compound, symmetry, system, measured, method, remark, work function [eV]
HfTaSe₄, No. 10, "ultrathin sheet, 2 ML", -, vdW-DF-cx, -, 5.03
MnAu₄, No. 87, "(110) surface plane, 4.6 Å thin film", -, LDA, -, 5.03
TaMoS₄, -, "P(S) (next to 1 Mo and 2 Ta) in a sheet, 4.17% P substitution", -, GGA-PBE, -, 5.92
MnCo, Pm-3m, "(110) surface, 9.9 Å film", -, r²SCAN, -, 4.51
ordered Mg₀.₅Zn₀.₅O, No. 166, "(11-20) surface plane, 4.6 Å thin film", -, GGA-PBE, -, 4.53
TaWCO, No. 156, "(11-20) surface plane, 4.5 Å thin film", -, GGA-PBE, -, 4.38
MgFe₂O₃, -, "film with its surfaces parallel to the (001) planes, roughly 13 Å in thickness, outermost Fe sites occupied by Mn", -, GGA-PBEsol, doubtful, 3.10
rock-salt ZrN, Fm-3m, "(001) surface, 6.8 Å film", ZrN (Fm-3m): work function = 3.9 eV, GGA-PBE, -, 2.28
AlCu, -, "film with its surfaces parallel to the (11-20) planes, ca. 10 Å thick", -, LDA+SOC, -, 4.27
TiSTe, -, "ultrathin sheet, +3% in-plane biaxial strain", -, GGA-PBEsol, doubtful, 4.97
ordered RuGe₀.₅Si₀.₅, No. 4, "(100) surface plane, 14.4 Å thin film", -, r²SCAN, -, 4.61
orthorhombic chromium monoboride, -, "(001) surface plane, 8.7 Å thin film", CrB (Cmcm): work function = 3.03 eV (298 K), GGA-PBE, doubtful, 4.60
MoCrSi₂, No. 4, "(001) surface plane, 14.1 Å thin film", -, LDA, -, 4.13
ordered In₀.₂₅Ga₀.₂₅Al₀.₅Sb, No. 160, "(11-20) surface plane, 6.6 Å thin film", -, GGA-PBEsol, doubtful, 4.78
NiCuAl₃, No. 156, "(11-20) surface plane, 4.1 Å thin film", -, GGA-PBEsol, -, 4.69
Hf₂ZrWC₄, No. 12, "(010) surface plane, 6.4 Å thin film", -, GGA-PBEsol, -, 3.70